* tetradymite-type Sb2SeTe2: vdW-DF-cx enthalpy of formation -0.2 eV per atom
* Ti2ZrSe6 [P-31m]: rev-vdW-DF2 enthalpy of formation -1.2 eV per atom
* Ag5Si [P-62m]: r²SCAN enthalpy of formation 0.1 eV per atom
* InCo2Ti2 [P4/mbm]: LDA (remark: doubtful: it includes the strain energy of another functional's geometry) enthalpy of formation -0.4 eV per atom